crystal	symmetry	case	method	remark	result	lab value
In<sub>3</sub>Ga<sub>2</sub>Sb<sub>5</sub>	Cm, No. 8	+1.2% [100] uniaxial strain	DFT (r2SCAN)	-	lattice parameter along the a axis 15.14 Å; lattice parameter b 4.509 Å; lattice constant c 11.09 Å; ρ<sub>calc</sub> 5.528 g/cc; mean NN distance 2.736 Å; shortest Ga–neighbor distance in the first coordination shell 2.667 Å	-
CdZnSeTe	P3m1, No. 156	under biaxial strain of +2.25% in the (11-20) plane	Stillinger-Weber (force field)	-	atomic volume 29 Å3/atom	-
CoZnO<sub>2</sub>	P3m1, No. 156	-	rigid-ion Morse (force field)	-	elastic stiffness coefficient c<sub>44</sub> 41.36 GPa; Poisson's ratio (Hill) 0.376; polycrystalline longitudinal sound velocity 5.740 km/s; isotropic aggregate V<sub>S</sub> 2.563 km/s; θ<sub>D</sub>^el 378.2 K	-
CuZn2O3	I-4m2	-	DFT (PBEsol)	doubtful	lattice constant c 13.74 Å	-
HfTiS<sub>2</sub>Se<sub>2</sub>	-	two-dimensional (2D) nanosheet	HSE03	-	calculated electronic band gap 0.7 eV	-
Li<sub>2</sub>PtPdZn<sub>4</sub>	R-3m, No. 166	-3% [11-20] uniaxial strain	DFT (PBE)	-	DOS within ~0.2 eV of E<sub>F</sub> 0.298 states/eV per atom	-
Mg<sub>2</sub>TiO<sub>4</sub>	Fd-3m, No. 227	lattice fixed to that of Mg<sub>2</sub>SiO<sub>4</sub>	DFT (PBEsol)	-	lowest zone-center optical phonon frequency (negative if imaginary) 200.4 cm-1; average high-frequency dielectric constant 3.769; n<sub>avg</sub> (long-wavelength limit, mean over directions) 1.941; n<sub>e</sub> − n<sub>o</sub> 0.000	unstrained Mg2TiO4 (cubic, Fd-3m): refractive index 1.959 (at 589 nm)
rhombohedral Bi2Se3	R-3m	-	PBE+D3(BJ)	-	lattice parameter along the a axis 4.146 Å; lattice constant c 28.42 Å; ρ<sub>calc</sub> 7.714 g/cc; mean NN distance 2.906 Å	a = 4.136, c = 28.615 Å (tetradymite-type), density 7.68 g/cm³ (paraguanajuatite, single crystal)